Formula & Space group & Case & Method & Remark & ΔE vs. lowest-energy terrace site [eV] \\
\hline
cubic Cu & Fm-3m & adsorbed N* on the (100) facet, unreconstructed vicinal (9 -1 1) face with terraces 11.4 Å across, ledges along [011] decorated with one N per 7.6 Å, each binding to 2 edge-row Cu and 2 terrace Cu & r2SCAN+rVV10 on rescaled PBEsol geometries & not checked against measurements & 0.07 \\